HISS predicts that O-vacancy defect near the interface of an amorphous ZrO₂ film on amorphous Al₂O₃ (at a depth of 4.2 Å in amorphous ZrO₂ from interface 1, 3-fold coordinated by Zr) (remark: one site in one model; a nearby site is lower; a lower state of another sort isn't counted; a lower structure may be missing; the same calculation in HSE06 missed its lab check) has an effective correlation energy U (negative for negative-U behavior), charge state +1 of 0.11 eV.
transition-state theory on rev-vdW-DF2//r²SCAN+rVV10 predicts that the reaction O-H* + Ru(tmm)(CO)3 → O-Ru(CO)3(tmm·H)* (Ru(tmm)(CO)3 = tricarbonyl(trimethylenemethane)ruthenium) at a full inhibitor layer of 3-hexyne (bound by hexyne + H* → C6H11*; 3.0 per nm²), less one molecule per cell, on hydroxylated monoclinic ZrO₂(1̄11) facet bearing 4.5 bridging OH groups per square nanometer (surface cell area 1.33 nm², p = 10 Pa) (remark: not checked against measurements; the reference layer relaxed to a lower form; with estimated vibrations) has a kB T² d ln k/dT for the reaction from the adsorbed state at 250 °C of 1.37 eV, a log10 of the forward rate constant from the adsorbed state (s⁻¹) at 250 °C of -0.1, a log10 of the reverse rate constant in s⁻¹ at 250 °C of 2.4 and a log10 of the gross forward rate per site in s⁻¹ at 250 °C, not corrected for the reverse reaction of -11.1.
r²SCAN (VASP) predicts that interstitial Cu at the antiphase boundary on (110) in GaP [F-43m] (after sliding sideways from the ideal structure, charge +1) has a net atomic charge of Cu from Bader analysis, lowest-energy site in the fault of 0.3 e, a minimum Cu–P separation for the most stable site within the fault of 2.312 Å, a QTAIM charge of Cu at a site remote from the fault of 0.3 e and a d_min(Cu–P) far from the fault of 2.381 Å.
rev-vdW-DF2 predicts that the band of the antisymmetric Si-Cl stretch of Cl bonded to Si (2 modes per cell) at the reacting site after the step SiHCl3(g) → SiCl3* + H* (at the two atoms of one dimer (bare Si and bare Si)) on bare Si(001)-2×1 (supercell cross-section 2.4 nm²) (remark: not checked against measurements; the product may have lower forms) has an integrated IR absorption intensity per cell, polarised along the surface normal of 47 km/mol.
CCSD(T)//ωB97X-D3(BJ) gives gaseous PH2(OtBu) (name: (tert-butoxy)phosphine) (remark: not checked against measurements) a vertical ionization energy of 9.52 eV and a first adiabatic ionization energy of 8.43 eV.
r2SCAN meta-GGA gives polar o-HfO₂ with 3.12% of the cations replaced by Cd and 1.56% of the O sites left vacant as compensation (0 GPa, Hf₃₁CdO₆₃ quasirandom supercell, single configuration) (remark: not checked against measurements) a cell parameter a of 5.248 Å, a cell length b of 5.031 Å and a c-axis lattice parameter of 5.078 Å.
r²SCAN on r²SCAN+rVV10 geometries gives an isolated slab with 6 metal-atom layers built from bulk ferroelectric Pca21 Hf₀.₅Zr₀.₅O₂ in the (001) orientation (c is the polar axis, cation planes alternate between Hf and Zr, equilibrium in-plane lattice, areas of the original cut, nothing adsorbed, face names follow the as-cut polarization) (remark: not checked against measurements) a relative energy of the parent bulk polymorph, referenced to bulk monoclinic P21/c of 55.3 meV per cation.
r²SCAN+rVV10 predicts that the band of the bend of OH bonded to two Hf (the higher in wavenumber of 2 such; one mode per cell) at the reacting site after the step O-H* + SiMe3Cl → O-SiMe3* + HCl on hydroxylated m-HfO₂(1̄11) surface (OH coverage: 2.3 nm⁻² terminal, 2.3 nm⁻² bridging) (supercell cross-section 1.3 nm²) (remark: the product may have lower forms) has a band composition (share of the assigned motion) of 73 %.